DFT results

cubic GaSb(100)/cubic ZnTe(100), coincidence cell 2 by r²SCAN+rVV10 (remark: this method missed its lab check) => electron barrier from ZnTe into GaSb -0.85 eV [experimental value: the interface of GaSb with ZnTe: conduction band offset 1.25 eV (in size, crystalline ZnTe on GaSb(110), photoemission)]
rhombohedral TlBiTe2(10-14)/B3 BeTe(110) by r²SCAN+rVV10 with HSE06 band edges => electron barrier from BeTe into TlBiTe2 -1.82 eV
F-43m GaSb(100) on F-43m InAs(100), fit 3 by HSE06 hybrid DFT (remark: this method missed its lab check) => electron barrier from InAs into GaSb 0.97 eV [experimental value: the interface of GaSb with InAs: conduction band offset 0.88 eV (in size)]
tetragonal CuGaTe2(110)/tetragonal CuInSe2(110) by HSE06 hybrid DFT (remark: this method missed its lab check) => electron barrier from CuInSe2 into CuGaTe2 1.02 eV
cubic AlAs(110)/B3 BeTe(110) by r²SCAN+rVV10 with dielectric-dependent hybrid r²SCAN band edges (remark: this method missed its lab check) => electron barrier from BeTe into AlAs -0.72 eV
F-43m InP(110) on F-43m GaAs(110) by r²SCAN+rVV10 (remark: this method missed its lab check) => electron barrier from GaAs into InP -0.17 eV [experimental value: the interface of InP with GaAs: conduction band offset 0.43 eV (in size)]
F-43m InAs(110) on F-43m ZnTe(110) by r²SCAN+rVV10 (remark: this method missed its lab check) => electron barrier from ZnTe into InAs -1.54 eV
cubic InAs(100)/cubic CdSe(100), coincidence cell 3 by HSE06 hybrid DFT (remark: this method missed its lab check) => electron barrier from CdSe into InAs -0.53 eV
cubic Ge(110)/cubic AlAs(110) by r²SCAN+rVV10 with HSE06 band edges (remark: this method missed its lab check) => electron barrier from AlAs into Ge -0.01 eV [experimental value: the interface of Ge with AlAs: conduction band offset 0.55 eV (AlAs's edge is the higher, 300 K)]
chalcopyrite CuInTe2(110)/cubic ZnTe(110) by r²SCAN+rVV10 with dielectric-dependent hybrid r²SCAN band edges (remark: this method missed its lab check) => electron barrier from ZnTe into CuInTe2 -0.92 eV
cubic AlP(110)/cubic GaAs(110) by r²SCAN+rVV10 with dielectric-dependent hybrid r²SCAN band edges (remark: this method missed its lab check) => electron barrier from GaAs into AlP -0.11 eV
SiC(110) (F-43m)/cubic GaN(110) by r²SCAN+rVV10 with HSE06 band edges (remark: this method missed its lab check) => electron barrier from GaN into SiC -0.15 eV [experimental value: the interface of SiC with GaN: conduction band offset 0.62 eV (in size, on 6H-SiC, type-II)]
tetragonal CuInSe2(110)/cubic CdS(110) by HSE06 hybrid DFT (remark: this method missed its lab check) => electron barrier from CdS into CuInSe2 -0.13 eV [experimental value: the interface of CdS with CuInSe2: conduction band offset 0 eV (in size, film, Cu-poor polycrystalline CuInSe2, chemical-bath CdS, S/Se intermixed interface, inverse photoemission and photoemission)]
F-43m BeTe(110) on F-43m GaP(110) by r²SCAN+rVV10 (remark: this method missed its lab check) => electron barrier from GaP into BeTe 0.66 eV
cubic InP(100)/cubic CdS(100), coincidence cell 2 by HSE06 hybrid DFT (remark: this method missed its lab check) => electron barrier from CdS into InP -0.07 eV [experimental value: the interface of InP with CdS: conduction band offset 0.3 eV (in size, (100) face, crystalline CdS on InP(100), photoemission)]
cubic ZnTe(100)/cubic CdSe(100), coincidence cell 3 by r²SCAN+rVV10 with dielectric-dependent hybrid r²SCAN band edges (remark: this method missed its lab check) => electron barrier from CdSe into ZnTe 1.47 eV [experimental value: the interface of ZnTe with CdSe: conduction band offset 1.35 eV (ZnTe's edge is the higher, film)]